First-principles data

Within Meep, on r2SCAN, 3R-calcium disilicide is found to have an extinction ratio of the wire-grid polariser at a wavelength of 365 nm of 35.4 dB and a 365 nm transmittance as a wire-grid polarizer of 64 %.
Au1 Ba1 Sn3 (I4mm) was studied in Meep, on r2SCAN, where its extinction ratio of the wire-grid polariser at a wavelength of 365 nm equals 28.9 dB and its 365 nm transmittance as a wire-grid polarizer equals 69 %.